3C-SiC (F-43m) with O on 6.25% of the Si sites (3.0×10²¹ cm⁻³), periodic array of neutral dopants, at the undoped r2SCAN lattice, site symmetry mm2, no spin-orbit coupling by HSE06 on r2SCAN geometries (remark: not checked against measurements) -> computed band gap E_g of the undoped host 2.223 eV
diamond (Fd-3m) with Sn on 1.56% of the C sites (2.8×10²¹ cm⁻³), periodic array of neutral dopants, at the undoped r2SCAN lattice, no spin-orbit coupling by r²SCAN (remark: not checked against measurements) -> computed band gap E_g of the undoped host 4.331 eV
3C-SiC (F-43m) with O on 3.12% of the Si sites (1.5×10²¹ cm⁻³), periodic array of neutral dopants, at the undoped r2SCAN lattice, site symmetry mm2, no spin-orbit coupling by HSE06 on r2SCAN geometries (remark: not checked against measurements) -> computed band gap E_g of the undoped host 2.223 eV
crystalline Si3Ge (P-4m2) with 3.8×10²⁰ cm⁻³ of Pb impurities at 1.04% Si-site occupancy, ordered-alloy crystal, periodically repeated neutral dopant, C2v site next to 2 Si and 2 Ge, fixed undoped r2SCAN cell, no spin–orbit coupling by HSE06 on r2SCAN geometries (remark: not checked against measurements) -> computed band gap E_g of the undoped host 0.905 eV
2H-MoTe2 (P63/mmc) substitutionally doped with niobium to 2.6×10²⁰ cm⁻³ (2% of the molybdenum sites), non-SOC calculation, bulk layered phase, ordered array of charge-neutral dopants, undoped lattice constants from r2SCAN+rVV10 by r2SCAN on r2SCAN+rVV10 geometries (remark: not checked against measurements) -> computed band gap E_g of the undoped host 0.879 eV
ZnSe (F-43m) at a substitutional Sb doping level of 6.9×10²⁰ cm⁻³ (Se-site dopant fraction x = 3.12%), neutral dopants in a periodic supercell, lattice constants fixed at the undoped r2SCAN values, -43m site symmetry, without SOC by LAK on r2SCAN geometries (remark: not checked against measurements) -> computed band gap E_g of the undoped host 2.323 eV
In2O3 (Ia-3) with Br on 4.17% of the O sites (1.9×10²¹ cm⁻³), periodic array of neutral dopants, at the undoped r2SCAN lattice, no spin-orbit coupling by TASK on r2SCAN geometries (remark: not checked against measurements) -> computed band gap E_g of the undoped host 2.665 eV
AlN (P63mc) with Ge on 1.39% of the Al sites (6.7×10²⁰ cm⁻³), periodic array of neutral dopants, at the undoped r2SCAN lattice, no spin-orbit coupling by TASK on r2SCAN geometries (remark: not checked against measurements) -> computed band gap E_g of the undoped host 5.874 eV, computed gap between occupied and unoccupied bands of the doped supercell at the sampled k-points 0.861 eV